DFT results

| crystal | system | method | mean bond length from Ti to the ligand's phenolic O [Å] | mean bond length from Ti to oxo [Å] | mean bond length from Ti to hydroxide [Å] | number of hydrogen bonds donated to the outer waters | number of hydrogen bonds accepted from the outer waters |
|---|---|---|---|---|---|---|---|
| [TiO(C6H5O)(OH)3]²⁻(aq) | square pyramidal, singlet, ligand bound by 1 phenolic O; ligand, in any protonation state: phenolate | B3LYP-D4/C-PCM with 12 explicit outer waters | 2.063 | 1.680 | 1.975 | 2 | 9 |